Computed values

Compound & System & Theory & Remark & Log10 of the reaction probability per collision from the gas (300 °C, if the layer doesn't block it) \\
\hline
BH$_3$(ads) → BH$_2$(ads) + H(ads) on Ru(0001) at an O precoverage of 11.8 nm⁻² & simulation cell of 1.02 nm² in the surface plane & harmonic transition-state theory on RPBE//rev-vdW-DF2 & any barrier to entering the layer is left out & 0.0 \\